Calculated properties

With transition-state theory on rev-vdW-DF2//r²SCAN+rVV10, we obtain for the reaction [C4H12NSi]* + Ru(PhEt)(Et-chd) → [C4H12NSi]Ru(PhEt)* + Et-chd (Ru(PhEt)(Et-chd) = (1-ethyl-1,4-cyclohexadiene)(ethylbenzene)ruthenium) at a full inhibitor layer of bis(dimethylamino)dimethylsilane (bound by SiMe2(NMe2)2 + H* → SiC4H12N* + C2H7N; 2.1 per nm²) on a-SiO2 with a surface OH coverage of 4.1 per nm² (1.45 nm² surface unit cell, gas-phase pressure of 10 Pa) (remark: not checked against measurements; a spectator ligand has slipped on or left its metal; from a constrained structure, not a true saddle; one patch of a glass that a learned potential made; the slab has a lower form; the true top may be higher; with estimated vibrations) a decadic logarithm of the rate coefficient in s⁻¹ for reaction out of the adsorbed state at 250 °C of -22.4.